DFT results

Calculations on trigonal Al3P2As (space group P3m1) (under uniaxial strain of +1% in the [0001] direction) with PBEsol yield a calculated band gap of 1.18 eV.
Calculations on thortveitite (scandium disilicate) (space group C2/m) with LDA yield a calculated band gap of 4.18 eV.
Calculations on B2 cesium auride (2 GPa) with HSE06@PBE yield a calculated band gap of 0.96 eV. When CsAu (CsCl type, Pm-3m) at ambient pressure is measured, the optical gap is 2.6 eV (298 K).
With optB88-vdW, we obtain for TiFe3Ge8 (space group C222) a calculated band gap of 0.00 eV.
With HSE06@PBE, we obtain for trigonal ordered SnS0.5Se1.5 (space group P-3m1) (P-3m1 ordering, 25% unlike pairs) a calculated band gap of 1.19 eV.
Calculations on trigonal HfSnO4 (space group P-3m1) (under biaxial strain of +2% in the (0001) plane) with GW (G0W0 from PBE) yield a calculated band gap of 3.26 eV.
Calculations on MgHgS2 (space group R3m) with GW (G0W0 from PBEsol) yield a calculated band gap of 1.46 eV.
Calculations on tetragonal Zn2Ge3Sn3O8 (space group P4mm) (lattice parameters set to Zn2Cd3Sn3O8 values) with HSE06 yield a calculated band gap of 2.03 eV.
Calculations on 14H-SiC (space group P3m1) (-1.2% biaxial strain in the (0001) plane) with HSE06@PBE yield a calculated band gap of 2.69 eV. As measured, unstrained SiC (hexagonal, P63mc) has a band gap of 2.86 eV (single crystal, 300 K, indirect, optical absorption).
With PBE0@PBE, we obtain for rhombohedral rubidium hexafluoroantimonate (RbSbF6) (space group R-3) (under biaxial strain of +1.2% in the (10-10) plane) a calculated band gap of 8.26 eV.
With r2SCAN, we obtain for orthorhombic W3MoSe6Te2 (space group Pmm2) a calculated band gap of 0.84 eV.
Calculations on trigonal GaAlAsSb (space group P3m1) (-1.5% biaxial strain in (0001), no Poisson relaxation) with PBE0 (remark: doubtful: the run may have ended in a false, metastable or unconverged electronic or spin state) yield a calculated band gap of 0.47 eV.
With PBEsol, we obtain for monoclinic Si5C3 (space group Pm) (3 GPa) a calculated band gap of 0.00 eV.
With PBEsol, we obtain for trigonal CaMg2Bi2 (space group P-3m1) (under uniaxial strain of -3% in the [11-20] direction) a calculated band gap of 0.48 eV.
Calculations on monoclinic KFeSe2 (space group C2/c) with PBEsol yield a calculated band gap of 0.30 eV.
Calculations on willemite-II silicon nitride (20 GPa) with HSE06@PBE yield a calculated band gap of 5.65 eV. When Si3N4 (amorphous) at ambient pressure is measured, the band gap is 5.0 eV (approximate value).
With PBEsol, we obtain for t-zirconia (under uniaxial strain of +1% in the [001] direction) a calculated band gap of 4.06 eV. In experiments on unstrained ZrO2 (tetragonal, P42/nmc), the band gap is 5.8 eV.
Calculations on an atomically thin sheet of PbSnO2 (under an in-plane biaxial strain of +2%) with LDA (VWN) yield a calculated band gap of 2.18 eV.
With HSEsol, we obtain for a sheet of GeS a calculated band gap of 1.81 eV.
Calculations on Cd2STe (space group P3m1) with HSE06+D3(BJ) yield a calculated band gap of 0.90 eV.
Calculations on orthorhombic LaLuAl2O6 (space group Imm2) with HSE06@PBE yield a calculated band gap of 6.43 eV.
With HSE06@PBE, we obtain for trigonal ordered Cd0.5Hg0.5S (space group P3m1) a calculated band gap of 1.02 eV.
Calculations on Hf2TiMoSi4 (space group Pmmm) (at 4 GPa) with r2SCAN yield a calculated band gap of 0.00 eV.
Calculations on trigonal CdHgZn2Se4 (space group P3m1) (under biaxial strain of -1% in the (11-20) plane) with HSE06@PBE yield a calculated band gap of 0.89 eV.
With LDA, we obtain for hexagonal antimony (Sb) (space group P63/mmc) a calculated band gap of 0.00 eV. In the lab, Sb (amorphous) shows a band gap of 0.1 eV.
Calculations on monoclinic ordered PdGe0.5Si0.5 (space group P21/m) (applied [001]–[100] shear of +4.5%) with PBE yield a calculated band gap of 0.00 eV.
With GLLB-SC, we obtain for orthorhombic In2GaP3 (space group Imm2) (+1.5% [100] uniaxial strain, lateral dimensions fixed) a calculated band gap of 1.86 eV.
With PBE, we obtain for an atomically thin sheet of ordered Bi2Se1.5Te1.5 (lattice parameters set to Bi4S3Te3 values) a calculated band gap of 1.00 eV.
Calculations on hexagonal Ti3Mn3Sn2 (space group P-6m2) with PBE (remark: doubtful) yield a calculated band gap of 0.00 eV.
With LDA, we obtain for monoclinic Se2S (space group C2) a calculated band gap of 0.58 eV.
With PBE, we obtain for rhombohedral TlInV2O6 (space group R-3) (R-3 ordering, 100% unlike pairs) a calculated band gap of 1.08 eV.
With HSE06@PBE, we obtain for monoclinic ordered In0.5Al0.5N (space group Cm) (under uniaxial strain of -2.25% in the [010] direction) a calculated band gap of 2.32 eV. As measured, In0.5Al0.5N (alloy, wurtzite, P63mc) has an optical gap of 2.56 eV (film, sputtered on sapphire, degenerate n-type 10^20-10^21 cm-3, Burstein-Moss shifted).